Simulation summary

formula & case & method & remark & transition level above valence band of 4H-SiC (0/-1) [eV] & transition level below conduction band of 4H-SiC (0/-1) [eV] & transition level above valence band of amorphous SiO2 (0/-1) [eV] & transition level below conduction band of amorphous SiO2 (0/-1) [eV] \\
\hline
threefold-coordinated C atom (Si_3≡C•) near the interface of SiO2 on polar 4H-SiC faces & 0.9 Å into the 4H-SiC from interface 2, the C face, (000-1), of 4H-SiC against SiO2 & HSE & one site in one model; this method failed its lab check & 1.87 & 1.27 & 4.23 & 3.25 \\